Calculated properties

orthorhombic lithium sulfide (space group Immm) ((110) biaxial strain, ε_∥ = +3.6%) was studied in HSEsol, where its theoretical widest band gap in the vicinity of the Fermi level equals 4.118 eV and its theoretical HOMO-LUMO energy gap ΔE_HL equals 4.118 eV.